Computed values

PBEsol gives 3R-CuRhO2 a Voigt–Reuss–Hill shear modulus of 46.19 GPa, an isotropic Young's modulus in the Voigt–Reuss–Hill (VRH) scheme of 128.1 GPa, an elastic stiffness constant C11 of 235.4 GPa, an elastic stiffness constant C12 of 114.7 GPa and an elastic stiffness constant C13 of 171.9 GPa.
PET-MAD-S 1.6 (machine-learned potential) gives MgGeN2 in P3m1 a Voigt–Reuss–Hill shear modulus of 83.70 GPa, an isotropic Young's modulus in the Voigt–Reuss–Hill (VRH) scheme of 208.6 GPa, an elastic stiffness constant C11 of 261.7 GPa, an elastic stiffness constant C12 of 90.21 GPa, an elastic stiffness constant C13 of 54.27 GPa and an elastic stiffness constant C33 of 311.1 GPa.
PET-OMAD-S (machine-learned potential) predicts that tetragonal ordered ScSe0.5S0.5 in P4/mmm has a Voigt–Reuss–Hill shear modulus of 48.82 GPa, an isotropic Young's modulus in the Voigt–Reuss–Hill (VRH) scheme of 125.1 GPa, a highest Γ-point phonon frequency of the simulation cell of 291.5 cm-1, a ΔH_mix relative to ScS (Fm-3m) and ScSe (Fm-3m) of 26.73 meV atom⁻¹, a polycrystalline Poisson's ratio ν (Hill average) of 0.281 and a longitudinal sound speed in the polycrystalline material of 5.940 km s⁻¹.
MACE-MPA-0 (machine-learned potential) predicts that tetragonal TiTaNb2C4 in P4/mmm has a Voigt–Reuss–Hill shear modulus of 203.3 GPa, an isotropic Young's modulus in the Voigt–Reuss–Hill (VRH) scheme of 505.1 GPa, an elastic stiffness constant C11 of 677.7 GPa, an elastic stiffness constant C12 of 156.5 GPa, an elastic stiffness constant C13 of 150.7 GPa and an elastic stiffness constant C33 of 665.8 GPa.
PET-OMat-S+D3(BJ) (machine-learned potential) predicts that orthorhombic In2GaN3 in Immm has a Voigt–Reuss–Hill shear modulus of 104.6 GPa, an isotropic Young's modulus in the Voigt–Reuss–Hill (VRH) scheme of 262.8 GPa, a polycrystalline Poisson's ratio ν (Hill average) of 0.256, a longitudinal sound speed in the polycrystalline material of 6.294 km s⁻¹, a v_t (polycrystal) of 3.606 km s⁻¹ and an elastic-constant Debye temperature T_D of 524.8 K.
PBE gives KAsS2 in R-3m a Voigt–Reuss–Hill shear modulus of 29.42 GPa, an isotropic Young's modulus in the Voigt–Reuss–Hill (VRH) scheme of 72.43 GPa, an elastic stiffness constant C11 of 89.93 GPa, an elastic stiffness constant C12 of 18.46 GPa and an elastic stiffness constant C13 of 25.60 GPa.
PET-MAD-S 1.6 (machine-learned potential) gives hexagonal HgGaO2 in P63/mmc a Voigt–Reuss–Hill shear modulus of 37.87 GPa, an isotropic Young's modulus in the Voigt–Reuss–Hill (VRH) scheme of 103.7 GPa, an elastic stiffness constant C11 of 240.3 GPa, an elastic stiffness constant C12 of 94.42 GPa, an elastic stiffness constant C13 of 49.42 GPa and an elastic stiffness constant C33 of 323.9 GPa.
PBEsol predicts that double perovskite Cs2NaBiCl6 has a Voigt–Reuss–Hill shear modulus of 10.20 GPa, an isotropic Young's modulus in the Voigt–Reuss–Hill (VRH) scheme of 26.13 GPa, an elastic stiffness constant C11 of 41.98 GPa, an elastic stiffness constant C12 of 8.77 GPa and an elastic stiffness constant C44 of 7.28 GPa.
PBEsol gives Ru2GeSi in P4/mmm a Voigt–Reuss–Hill shear modulus of 103.1 GPa, an isotropic Young's modulus in the Voigt–Reuss–Hill (VRH) scheme of 272.7 GPa, an elastic stiffness constant C11 of 485.7 GPa, an elastic stiffness constant C12 of 141.7 GPa, an elastic stiffness constant C13 of 147.2 GPa and an elastic stiffness constant C33 of 465.5 GPa.
PBE predicts that KI in Fm-3m has a Voigt–Reuss–Hill shear modulus of 5.67 GPa, an isotropic Young's modulus in the Voigt–Reuss–Hill (VRH) scheme of 14.44 GPa, an elastic stiffness constant C11 of 24.16 GPa, an elastic stiffness constant C12 of 3.89 GPa, an elastic stiffness constant C44 of 3.76 GPa and a highest Γ-point phonon frequency of the simulation cell of 97.10 cm-1. Measurements on it find a shear modulus of 6.01 GPa (rock salt, single crystal, 298 K, Hill average of single-crystal constants, ultrasonic pulse), a Young's modulus of 15.34 GPa (NaCl structure, polycrystal, 298 K, Voigt-Reuss-Hill average of single-crystal constants, from single-crystal elastic constants), a C11 of 27.6 GPa (295 K), a C12 of 4.3 GPa (rocksalt) and a C44 of 3.7 GPa (295 K).
PET-OMAD-S (machine-learned potential) gives CsCl-type RhIn a Voigt–Reuss–Hill shear modulus of 31.84 GPa, an isotropic Young's modulus in the Voigt–Reuss–Hill (VRH) scheme of 89.49 GPa, an elastic stiffness constant C11 of 165.1 GPa, an elastic stiffness constant C12 of 153.6 GPa, an elastic stiffness constant C44 of 80.62 GPa and a polycrystalline Poisson's ratio ν (Hill average) of 0.405.
PBE predicts that rock-salt CsBr in Fm-3m has a Voigt–Reuss–Hill shear modulus of 5.14 GPa, an isotropic Young's modulus in the Voigt–Reuss–Hill (VRH) scheme of 13.24 GPa, an elastic stiffness constant C11 of 23.44 GPa, an elastic stiffness constant C12 of 3.89 GPa and an elastic stiffness constant C44 of 3.24 GPa. As measured, CsBr (Pm-3m) has a shear modulus of 8.8 GPa. As measured, CsBr (cubic, Pm-3m) has a Young's modulus of 23 GPa (polycrystal, 293 K).